Task: estimate the r²SCAN+rVV10 result for amorphous In₀.₈₅Ge₀.₀₈Zn₀.₀₇O₁.₅ (remark: a learned potential made the glass).
Answer: mass density (ρ) 6.612 g/cc, Young modulus 106 GPa, average coordination number of the cations 5.40, average bond length d_avg 2.123 Å and formation energy -1.77 eV/atom

Task: estimate the r²SCAN with HSE06's shift result for amorphous S₀.₇₁Si₀.₂₉ (remark: a learned potential made the glass; this method failed a lab check: Tauc gap, between like materials).
Answer: calculated optical band gap Eg from the Tauc plot 3.65 eV

Task: estimate the r²SCAN result for amorphous Al₀.₅₆Hf₀.₃₄Nb₀.₁O₁.₇₇ (remark: a learned potential made the glass).
Answer: ε(0) 13.8

Q: What does r²SCAN+rVV10 give for amorphous Sb59Se41 (remark: a learned potential made the glass)?
A: The mass density (ρ) is 5.546 g/cc, the Young modulus is 22.5 GPa, the mean coordination number (MCN) is 2.73, the average bond length d_avg is 2.745 Å and the formation energy is -0.0639 eV/atom.